Simulation summary

Task: estimate the binary-encounter-Bethe (BEB) theory on Hartree-Fock orbitals with an ωB97M-V threshold result for gaseous Se(iPr)Cl (name: chloro(isopropyl)selenium) (remark: not checked against measurements).
Answer: electron-impact ionization rate constant (Maxwellian EEDF, Te = 2 eV) 5.2e-16 m³/s, electron-impact ionization rate constant (Maxwellian EEDF, Te = 3 eV) 3.6e-15 m³/s, electron-impact ionization rate constant (Maxwellian EEDF, Te = 5 eV) 2.2e-14 m³/s and electron-impact ionization rate constant (Maxwellian EEDF, Te = 10 eV) 1.1e-13 m³/s

Q: What does ωB97M-V without VV10//ωB97X-D3(BJ) give for gaseous SiCl (name: chlorosilylidyne radical) (remark: not checked against measurements)?
A: The isotropic static electronic polarizability is 7.32 Å^3.

Q: What does PBE0-D3(BJ) on r2SCAN+rVV10 geometries give for the reaction Si-O + H2O → Si-OH + H-O of one molecule with one Si-O bond in organosilicate glass (SiCOH) with one methyl group to three Si (modelled as Si30C10O55H30) (at one 1.6 Å bond picked as typical, with the attacked Si bonded to 4 O, and the leaving O to 2 Si at an angle of 164° to the bond) (remark: not checked against measurements; the glass is a bond-switching model)?
A: The ΔE(free molecule + empty glass → pre-reaction complex) is -0.30 eV.

Q: What does ωB97M(2)//PBE0-D3(BJ) give for the gas-phase reaction SbH2F → SbH + HF (remark: not checked against measurements; the products need a change of spin)?
A: The one-step activation enthalpy at 298 K is 225.8 kJ mol⁻¹.

Q: What does RPBE on rescaled rev-vdW-DF2 geometries give for substitutional C at a top-layer Al site of the Al-terminated γ-TiAl(110) surface (indices of the four-atom cell, C relaxes off the site) (remark: the same calculation in rev-vdW-DF2 missed its lab check on pure metals)?
A: The substitution energy of C for Al (C referenced to gas-phase CH4 minus 2 H2, Al to solid Al) is 2.65 eV and the ΔE_seg (this site minus the equivalent site at 5.5 Å depth) is -0.73 eV.

Task: estimate the r2SCAN+rVV10//rev-vdW-DF2 result for the reaction Ti(C2H5)CpCl2* + H* → TiCpCl2* + C2H6* on Al-terminated Al3Ti(110) (remark: the same calculation in rev-vdW-DF2 missed its lab check; a bond is so stretched that an adsorbate may be little more than its pieces; the barrier may be far too high, as the path may not begin at the reactant's lowest pose; the path may not begin at the reactant's pose).
Answer: activation barrier from reactants adsorbed at infinite separation 0.95 eV

Task: estimate the r2SCAN result for Si-site Sb at a full 60° dislocation in cubic Si [Fd-3m] (Burgers vector 1/2⟨110⟩, line along ⟨110⟩, glide plane (111), core structure: glide set, with a 5/7 ring and its core atoms paired along the line, one defect per 15.4 Å of line).
Answer: Sb nearest-neighbour distance at the dislocation core (q = +1) 2.59 Å, Löwdin charge on Sb at the dislocation core in charge state +1 0.28 e, lowest-energy site to core center distance (q = +1) 3.7 Å and excess Voronoi volume of its most stable site in the clean dislocation core, for charge state +1 13.2 %

Q: What does r2SCAN ΔSCF on r2SCAN+rVV10 geometries give for a surface Co atom (bonded to 7 Si, and to N of the adsorbate; 0.6 Å below the adsorbate-free surface's top heavy atom) beside intact adsorbed N2O on adsorbate-free (111) surface of CoSi2 with Si/Co/Si as its top three atomic layers (coverage 0.91 per nm²) (remark: its lab check passed, but had no case like this; its calibration, in a metal, may not carry over; at best metastable, as a reacted form is lower)?
A: The Co 2p3/2 BE (vs. EF, one-point calibration to experiment) is 778.61 eV.

Task: estimate the LDA result for wurtzite GaN with Sc on 58.3% of the cation sites (stress-free, one quasi-random Sc28Ga20N48 cell, single domain) (remark: not checked against measurements).
Answer: e33 4.74 C/m2, e31 -0.95 C/m2, e15 -0.10 C/m2 and piezoelectric modulus e31,f of a laterally clamped film -5.99 C/m2

Q: What does HSE06 ΔSCF give for an O atom (bonded to 2 Al at 1.83 to 2.03 Å and 2 Zn at 1.96 to 2.00 Å; bonded to the added Al; 0.6 Å into the amorphous InGaZn4O7 from the interface) at Al on Zn's site with added H (charge +2; 2.2 Å into the amorphous InGaZn4O7 from the interface) in a stack of amorphous InGaZn4O7 with an amorphous Al2O3 overlayer (remark: atoms' shifts narrowly missed their lab check; one small model of the interface; includes a wider rearrangement of the stack)?
A: The O 1s core-level shift with respect to the mean binding energy in the interior of a-InGaZn4O7 without the defect is 1.33 eV.

Task: estimate the PBE0-D3(BJ)/SMD//B3LYP-D4 result for the aqueous cleavage of the Si-F bond of Si(OSiH3)3-F (a cluster model of fluorinated SiO2) by water (helped by NH4⁺) (3 further explicit waters, etchant at 1 mol/L, associative path) (remark: this method missed its lab check).
Answer: Gibbs free energy of the reactant complex relative to the separated reactants at 25 °C 35.6 kJ mol⁻¹, free energy of the Si–O bond-forming transition state TS1 relative to the isolated reactants at 25 °C 60.0 kJ mol⁻¹, ΔG of the first intermediate (adduct) vs. separated reactants at 25 °C 47.6 kJ mol⁻¹, Gibbs free energy of the second intermediate (adduct) relative to the separated reactants at 25 °C 65.7 kJ mol⁻¹, Gibbs energy ΔG of the Si–F bond-breaking transition state TS3 at 25 °C referenced to infinitely separated reactants 83.7 kJ mol⁻¹ and Gibbs free energy of the product complex relative to the separated reactants at 25 °C 35.9 kJ mol⁻¹

Q: What does transition-state theory on rev-vdW-DF2//r2SCAN+rVV10 give for (dimethylamino)trimethylsilane adsorbed on Ru(0001) slab carrying a complete H adlayer in the fcc hollows (1.01 nm² cell) (remark: not checked against measurements; another reaction may be faster)?
A: The Arrhenius activation energy for molecular desorption (250 °C) is 0.51 eV, the 150 °C rate constant for desorption as the intact molecule, as log10(k/s⁻¹) is 10.8, the 250 °C rate constant for desorption as the intact molecule, as log10(k/s⁻¹) is 11.9 and the 350 °C rate constant for desorption as the intact molecule, as log10(k/s⁻¹) is 12.7.

Q: What does PBEsol ΔSCF on r2SCAN+rVV10 geometries give for a surface O atom (bonded to Si, and to C of the adsorbate; 2.2 Å below the adsorbate-free surface's top heavy atom) beside reacted C2H4 (inserted into a surface Si-O bond) on OH-terminated amorphous SiO2 (4.1 OH nm⁻²) (coverage 0.69 per nm²) (remark: its lab check passed, but had no case like this; one small patch, and a learned potential made the glass; the surface is metastable, as it has a lower form; other products may be lower)?
A: The binding energy Eb of the oxygen 1s level with respect to the vacuum level of the surface without adsorbates (calibrated to one measured line) is 538.12 eV and the O 1s binding energy shift relative to the substrate peak is -0.04 eV.

Q: What does r2SCAN give for a freestanding [0001]-oriented nanowire, 0.59 nm in diameter, of hexagonal MoP [P-6m2] (6 atoms per repeat, as Mo3P3)?
A: The mean relative bond-length change Δd/d0 on relaxing the ideal bulk-truncated structure is 3.3 % and the maximum internuclear distance across the wire is 4.0 Å.

Q: What does PBE0-D3(BJ)/SMD//B3LYP-D4 give for the aqueous cleavage of the Si-H bond of Si(OSiH3)2(SiH3)-H (a cluster model of silicon's native oxide) by water (3 further explicit waters, in pure water, associative path) (remark: this method missed its lab check)?
A: The ΔG‡(25 °C, largest rise from reactants or any earlier minimum) is 86.7 kJ mol⁻¹ and the log10(k_Eyring/s⁻¹) per bond at 25 °C in pure water is -2.4.

Q: What does r2SCAN give for monoclinic β-Ga2O3 (C2/m) with 1.11% of the O atoms replaced by F (6.3×10²⁰ cm⁻³) (periodic array of neutral dopants, site beside 3 Ga (1 of them tetrahedral), at the undoped r2SCAN lattice, site symmetry m, no spin-orbit coupling) (remark: the same calculation in HSE06 missed its lab check; another form is close in energy, and other methods may prefer it)?
A: The rigid-band blue shift of the absorption edge of the undoped host at the same electron density is 0.845 eV, the electron effective mass from the plasma frequency (undoped host, rigid bands, same n) is 0.390 m0 and the bare plasma frequency ωp of the pristine host under rigid-band n-type doping to the same carrier density is 1.50 eV.